Q: What does LAK on r²SCAN geometries give for an O atom (bonded to 1 In, 1 Ga and 1 Zn; 2.70 Å from the defect) at interstitial H (charge -1; as H on metal; nearest metals Zn at 1.7 Å, In at 1.8 Å, Zn at 2.9 Å, Ga at 3.2 Å and In at 3.4 Å) in amorphous InGaZnO4 generated with a cooling rate of 270 K/ps (remark: such values missed their lab check; a learned potential made the glass; usually not the lowest form at this charge; includes a lasting rearrangement of the glass)?
A: The ¹⁷O quadrupolar coupling constant C_Q is 5.56 MHz.